- rhombohedral KS₂Ti in R3m: r2SCAN unscreened plasma frequency 1.45 eV, vF,rms 2.44 ×10⁵ m/s, figure of merit ρ0λ 58.9 ×10⁻¹⁶ Ω m², minimum plasma frequency 0.21 eV, ωp,max 1.77 eV, resistivity–mean free path product along the best axis 39.7 ×10⁻¹⁶ Ω m²
- monoclinic AuBr₈Mn₂ in C2/m: r2SCAN+U+rVV10 unscreened plasma frequency 0.69 eV, vF,rms 1.72 ×10⁵ m/s, figure of merit ρ0λ 213 ×10⁻¹⁶ Ω m², minimum plasma frequency 0.26 eV, ωp,max 1.12 eV, resistivity–mean free path product along the best axis 88.3 ×10⁻¹⁶ Ω m²